When an O atom (bonded to 2 In and 1 Ga at 1.88 to 2.22 Å) in amorphous-phase InGaZnO₄ (defect-free, melt-quenched sample 1) is calculated with LAK on r2SCAN geometries (remark: such values missed their lab check; a learned potential made the glass), the ¹⁷O quadrupolar coupling constant C_Q is 3.90 MHz.